DFT results

When the (111) surface of Zr6In2N (Fm-3m) (5.1 Å film) is calculated with HSE06, the calculated E_g is 0.00 eV.
When the (100) surface plane of Al2In3AsSb4 (C2) (5.0 Å film) is calculated with HSE06, the calculated E_g is 1.30 eV.
We ran r²SCAN-L on Y4LaP5 (Immm) and found that its calculated E_g is 0.00 eV.
When Al4AsPSb2 (P2/m) is calculated with HSE06, the calculated E_g is 0.00 eV.